When tetragonal magnesium mercury zinc selenide (MgHg2ZnSe4) (I-42m) is calculated with DFT (LDA), the energy of mixing from Hg3ZnSe4 and Mg3ZnSe4 in the I-42m structure is 6.262 meV/atom.